DFT (PBEsol) predicts that polar orthorhombic (Pca21) Hf0.5Zr0.5O2 with Gd on 6.25% of the cation sites, Ti on 3.12% of the cation sites and compensating vacancies on 1.56% of the O sites (stress-free, one quasi-random Zr15Hf14Gd2TiO63 cell) has a direction-averaged clamped-strain static permittivity of 26.2, a static k value along the long a-axis at fixed strain of 21.9, an ε22(0), electronic plus ionic, at fixed strain of 27.3 and a static dielectric constant along the polar c axis at fixed strain of 29.3.
HSE06 on r2SCAN geometries gives a Zn atom (bonded to 4 O; 3.97 Å from the defect) at an O vacancy (charge +2; the missing O was bonded to 4 Zn; nearest metals Zn at 1.9 Å, Zn at 2.0 Å, Zn at 2.2 Å, Zn at 2.5 Å and Zn at 3.4 Å) in amorphous InGaZnO_x (In/Ga/Zn molar ratio 1/1/4) (remark: such values missed their lab check; a learned potential made the glass; includes a lasting rearrangement of the glass) a ⁶⁷Zn C_Q of 29.8 MHz.
DFT (r2SCAN) gives SrTiO3 in the cubic Pm-3m structure with 3.7% of the Sr atoms replaced by Y (6.2×10²⁰ cm⁻³) (periodically repeated neutral dopants, lattice constants fixed at the undoped r2SCAN values, no SOC) (remark: the same calculation in HSE06 missed its lab check; forms that distort the whole host were lower) a calculated carrier-induced bandgap shift at matched electron density (undoped host, uniform neutralising background) of 0.052 eV, an optical effective mass of the undoped host with the same number of electrons added in a jellium background of 0.717 m_e and an unscreened plasma energy Ep of the undoped host with an equal conduction-electron density on a uniform positive background of 1.09 eV.
r2SCAN+rVV10 predicts that a single adatom of Ru on Cu(111) with one quarter of its top-layer sites taken by Co (remark: not checked against measurements; the added element's arrangement is assumed) has a hopping barrier along the easiest diffusion direction of 0.498 eV.